{"formula": "hexagonal Ca2La3Sn3", "sg": "No. 193", "xc": "vdW-DF-cx", "density of states within about 0.4 eV of the Fermi energy [states/eV per atom]": 0.570}
{"formula": "Nb3Au", "sg": "Pm-3n", "case": "Ir substituting for Nb, 1 in 24", "xc": "PBEsol", "density of states within about 0.4 eV of the Fermi energy [states/eV per atom]": 1.088}
{"formula": "AgInSe2", "sg": "R-3m", "case": "Ca substituting for In, 14.3% Ca", "xc": "PBEsol", "density of states within about 0.4 eV of the Fermi energy [states/eV per atom]": 0.391}
{"formula": "Mg3NiPd2Ga3", "sg": "P-62m", "xc": "WC", "remark": "doubtful", "density of states within about 0.4 eV of the Fermi energy [states/eV per atom]": 0.395}
{"formula": "cubic PtSbS", "sg": "No. 198", "case": "substitutional Te impurity at the S site (Te_{S}), 1-in-8 replacement", "xc": "r²SCAN", "density of states within about 0.4 eV of the Fermi energy [states/eV per atom]": 0.396}
{"formula": "Zr2PdPtIn4", "sg": "P4/mmm", "xc": "r²SCAN", "density of states within about 0.4 eV of the Fermi energy [states/eV per atom]": 0.421, "alloy formation enthalpy from the P4/mmm parent compounds ZrPdIn2 and ZrPtIn2 [meV/atom]": -7.377}
{"formula": "orthorhombic Au5Ag", "sg": "No. 65", "case": "substitutional Pd impurity at the Ag site (Pd_{Ag}), 1-in-6 replacement", "xc": "r²SCAN", "density of states within about 0.4 eV of the Fermi energy [states/eV per atom]": 0.270}
{"formula": "orthorhombic HfTi2Ir2PdZnIn2", "sg": "No. 38", "xc": "BLYP", "density of states within about 0.4 eV of the Fermi energy [states/eV per atom]": 0.562}
{"formula": "Ti5Ni3", "sg": "Im-3m", "xc": "mBEEF", "remark": "doubtful: the average over energy may be far from the value at the Fermi level itself, and can even change the other way", "density of states within about 0.4 eV of the Fermi energy [states/eV per atom]": 1.439}
{"formula": "tetragonal La2Ni2GeSi", "sg": "No. 99", "case": "substitutional Ga impurity at the Si site (Ga_{Si}), 1-in-4 replacement", "xc": "r²SCAN", "density of states within about 0.4 eV of the Fermi energy [states/eV per atom]": 0.722}
{"formula": "Mg14InSn", "sg": "P4/mmm", "case": "Ga substituting for Mg (site 2 of 5), 1 in 28", "xc": "HSEsol", "density of states within about 0.4 eV of the Fermi energy [states/eV per atom]": 0.351}
{"formula": "tetragonal CoPt6Sn", "sg": "No. 123", "case": "neutral Pt monovacancy (V_{Pt}) (next to 2 Co, 8 Pt and 2 Sn), 32-atom supercell", "xc": "r2SCAN+rVV10", "density of states within about 0.4 eV of the Fermi energy [states/eV per atom]": 0.658, "spin polarisation in the vicinity of the Fermi level [%]": -1.20, "largest single-site spin moment (m_max) [μB]": 2.431}
{"formula": "D03 Fe3Ga", "case": "substitutional Sc impurity at the Ga site (Sc_{Ga}), 12.5% Sc substitution", "xc": "SOGGA", "density of states within about 0.4 eV of the Fermi energy [states/eV per atom]": 0.948, "spin polarisation in the vicinity of the Fermi level [%]": -27.84, "net spin magnetisation per cell [μB]": 47.31, "largest single-site spin moment (m_max) [μB]": 2.359}
{"formula": "orthorhombic InB3P2As2", "sg": "No. 38", "case": "neutral As monovacancy (V_{As}), 72-atom supercell", "xc": "PBEsol", "density of states within about 0.4 eV of the Fermi energy [states/eV per atom]": 0.146}
{"formula": "tetragonal Ni7GeSb2P2", "sg": "No. 139", "case": "substitutional Al impurity at the Ge site (Al_{Ge}), 1-in-4 replacement", "xc": "HSE06", "density of states within about 0.4 eV of the Fermi energy [states/eV per atom]": 0.273}
{"formula": "trigonal NiCuAl4", "sg": "No. 164", "case": "neutral Al monovacancy (V_{Al}) (12-fold site), 24-atom supercell", "xc": "r²SCAN", "density of states within about 0.4 eV of the Fermi energy [states/eV per atom]": 0.368}
{"formula": "tetragonal Hf3Si2", "sg": "No. 127", "case": "substitutional Al impurity at the Si site (Al_{Si}), 1-in-12 replacement", "xc": "OFR2", "density of states within about 0.4 eV of the Fermi energy [states/eV per atom]": 0.668}
{"formula": "orthorhombic Nb4N3", "sg": "No. 69", "xc": "rVV10", "density of states within about 0.4 eV of the Fermi energy [states/eV per atom]": 0.399}
{"formula": "trigonal Mo3VS5Se3", "sg": "No. 156", "xc": "r²SCAN", "density of states within about 0.4 eV of the Fermi energy [states/eV per atom]": 0.102, "spin polarisation in the vicinity of the Fermi level [%]": -46.19, "largest single-site spin moment (m_max) [μB]": 0.952}
{"formula": "orthorhombic PtGe2", "sg": "No. 58", "case": "substitutional Zn impurity at the Pt site (Zn_{Pt}), 1-in-8 replacement", "xc": "HSE12", "density of states within about 0.4 eV of the Fermi energy [states/eV per atom]": 0.221}
{"formula": "hexagonal TaNb6C2N5", "sg": "No. 187", "case": "substitutional Pb impurity at the Nb site (Pb_{Nb}) (site 1 of 3), 16.7% Pb substitution", "xc": "LDA", "density of states within about 0.4 eV of the Fermi energy [states/eV per atom]": 0.391}
{"formula": "monoclinic Ti6C5F", "sg": "No. 12", "case": "neutral C monovacancy (V_{C}) (site 3 of 3), 36-atom supercell", "xc": "HSE06", "density of states within about 0.4 eV of the Fermi energy [states/eV per atom]": 0.248}
{"formula": "MoCuAl4", "sg": "I4/mmm", "case": "In substituting for Al, 1 in 16", "xc": "BEEF-vdW", "density of states within about 0.4 eV of the Fermi energy [states/eV per atom]": 0.185}
{"formula": "rhombohedral Zr2TiMoC4", "sg": "No. 160", "case": "neutral Mo-on-Ti antisite defect (Mo_{Ti}), 32-atom supercell", "xc": "HSE06", "density of states within about 0.4 eV of the Fermi energy [states/eV per atom]": 0.160}